| Compound | Space group | System | experimental value | Method | Result |
|---|---|---|---|---|---|
| In$_{7}$AlAs$_{6}$Sb$_{2}$ | #6 | $\mathrm{V_{In}}^{0}$ (site 1 of 7), 32-atom supercell, referenced to the pure elements | - | r²SCAN | defect formation energy 3.53 eV |
| FePd5 | Cm | - | - | r²SCAN | density of states within about 0.4 eV of the Fermi energy 0.805 states/eV per atom; near-E$_{F}$ spin polarization -44.07 %; maximum site-projected spin moment 3.445 μ_B |
| WC-type niobium(III) nitride(11$\bar{2}$0) slab | - | slab thickness = 5.8 Å | NbN (phase not stated): work function 3.92 eV | LDA | vacuum work function 4.25 eV |
| TiCoSi(10$\bar{1}$0) slab | #189 | slab thickness = 15.5 Å | - | PBEsol | surface energy per unit area 3.11 J/m^2 |
| Cs$_{4}$NaLiSb$_{2}$Cl$_{12}$ | #139 | - | - | HSE06@PBE | theoretical E$_{gap}$ 1.70 eV |
| L12 Pd$_{3}$Fe(111) slab | - | slab thickness = 6.6 Å | - | r²SCAN | vacuum work function 4.93 eV |
| K$_{2}$TaSbO$_{6}$ | #123 | $\mathrm{N_{O}}$ (next to 1 Sb and 1 Ta), 8.33% N substitution | - | r²SCAN | a-axis length 3.996 Å; c-axis length 7.994 Å; average bond length at the dopant site (2 nearest neighbors) 2.014 Å; volumetric strain based on volume per atom 1.286 % |
| B3 aluminium antimonide | - | $\mathrm{V_{Sb}}^{0}$, supercell of 32 atoms | undoped AlSb (sphalerite, F-43m): band gap 1.6 eV (298 K) | PBE | theoretical largest gap near E$_{F}$ 0.521 eV; theoretical ε(lowest unoccupied) − ε(highest occupied) 0.000 eV |